Computed values

Compound  Symmetry  Functional  Magnetic moment per atom [μB/atom]
Ca2CdBi2  Cmc21  r2SCAN+rVV10  0.00
tetragonal scandium hafnium nitride ScHf₄N₅  I4/m  r2SCAN  0.00